DFT results

1. Hf2CrB6 [P6/mmm], (10-10) surface, 9.2 Å film: DFT (PBEsol) spin polarization ratio near the Fermi energy 9.53 %
2. Ac4CoCl5 [C2/m], neutral native Ac interstitial, 30-site supercell: r2SCAN meta-GGA (remark: doubtful) spin polarization ratio near the Fermi energy 11.78 %, total spin magnetic moment of the cell 1.008 μB, largest single-site spin moment (m_max) 0.574 μB
3. CrPt4Cu3 [C2/m], Au-on-Cu substitution (next to 4 Cr and 8 Pt), on 1 of 12 sublattice sites: AM05 (remark: doubtful: the average over energy may be far from the value at the Fermi level itself, and can even change the other way) spin polarization ratio near the Fermi energy 30.17 %
4. (11-20) V2S3 surface [R-3c], 8.4 Å thick: r2SCAN meta-GGA spin polarization ratio near the Fermi energy 99.95 %, largest single-site spin moment (m_max) 1.997 μB
5. NbNi8, (100) film, approx. thickness: 11 Å, orientation: {110} (parent cubic basis), substitution: Pd for outermost Ni: DFT-LDA (remark: doubtful: the smearing may have much effect on the result) spin polarization ratio near the Fermi energy -0.91 %, largest single-site spin moment (m_max) 0.007 μB
6. (1 1 0) MnNiSn surface [F-43m], 4.1 Å thick: HSE06 hybrid DFT (remark: doubtful) spin polarization ratio near the Fermi energy -17.65 %
7. RuCo2Ga4 [I4/mmm]: r2SCAN meta-GGA spin polarization ratio near the Fermi energy 1.43 %
8. NbRu3, (0001) film, about 9 Å thick, with Co for the outermost Ru: DFT (PBEsol) spin polarization ratio near the Fermi energy -16.39 %, largest single-site spin moment (m_max) 1.217 μB